Compound & Symmetry & System & experimental value & Functional & Remark & Result \\
\hline
BGaNbTa & Cm & - & - & r2SCAN & - & E$_{f}$ -0.51 eV per atom \\
Ca$_{4}$SSe$_{2}$Te & P-4m2 & - & - & PBEsol & - & static k value 9.7 \\
germanium selenide (GeSe) & Cmcm & using the GeTe cell parameters & - & r2SCAN+rVV10 & - & minimum optical phonon frequency ω$_{min}$ at the Γ point (imaginary modes negative) 28.72 cm⁻¹ \\
Mo3TiC4 & Cmmm & - & - & HSE06 & - & theoretical band gap 0.00 eV \\
half-Heusler RhSbZr & - & (110) in-plane biaxial strain of +1.5% & - & PBEsol on HSE06 bands + spin-orbit coupling & - & directionally averaged electron mobility at 300 K 29.09 cm2/V·s; average electron mobility in the strained plane at 300 K 30.12 cm2/V·s; μ$_{e}$ at 300 K (⊥ strained plane) 27.03 cm2/V·s; Tr(μ$_{h}$)/3 at T = 300 K 241.9 cm2/V·s; 300 K average hole mobility in the plane of the applied strain 169.1 cm2/V·s; 300 K hole mobility in the direction normal to the strained plane 387.4 cm2/V·s \\
ruthenium diboride (RuB$_{2}$) & Pmmn & - & - & r2SCAN & without LO-TO splitting & highest optical phonon frequency at Γ 833 cm⁻¹ \\
AgGaHg$_{2}$S$_{2}$Se$_{2}$ & Cm & using the AgHg$_{2}$InSe$_{2}$S$_{2}$ cell parameters & - & HSE06 & - & theoretical band gap 0.58 eV \\
orthorhombic tungsten(VI) oxide & Pbcn & at 3 gigapascals & WO3 (P21/c): band gap = 2.8 eV (n-type) & HSE06 & doubtful: two programs disagree under PBEsol & theoretical band gap 2.88 eV \\